DFT results

The etch step XeF2(g) → 2 F (each on 1 Si) + Xe (near the surface, with no covalent bond to it) (XeF2 breaking its Xe-F bond) on clean Si(100)-p(2×2) with asymmetric dimers (1.18 nm² cell) was studied in rev-vdW-DF2//r2SCAN+rVV10 (remark: not checked against measurements), where its reaction energy from separated reactants to product equals -7.58 eV.
An O atom (bonded to 3 Ga at 1.85 to 1.99 Å) in Ga2O3 in the amorphous phase (defect-free, quenched sample 2) was studied in r2SCAN with semicore states (remark: such values missed their lab check; a learned potential made the glass), where its ¹⁷O quadrupolar coupling constant C_Q equals 5.08 MHz.